Simulation summary

When MgAl2SnO6 (#155) (at a pressure of 8 GPa) is calculated with optB86b-vdW, the mean electron effective mass is 0.35 electron masses.
We ran r2SCAN+D3(BJ) on InB3N4 (#12) and found that its density is 4.053 g/cm³, its mean distance to the nearest neighbour is 1.555 Å, its lattice constant a is 28.78 Å, its lattice constant b is 2.625 Å, its lattice constant c is 4.410 Å and its β of the conventional cell is 90.17 °.